Q: What does HSE give for a near-interface C dangling bond with three Si neighbours in SiO2 on the polar 4H-SiC surfaces (1.0 Å into the 4H-SiC from interface 2, the C face, (000-1), of 4H-SiC against SiO2) (remark: one site in one model; one charge is only metastable; this method failed its lab check)?
A: The fixed-geometry +1 → 0 level above the valence-band edge of 4H-SiC is 0.24 eV, the Franck-Condon relaxation energy in charge state 0 after the vertical transition from +1 is 0.43 eV and the offset ΔQ of the potential energy minima in the configuration coordinate diagram, +1/0 is 1.0 amu^½ Å.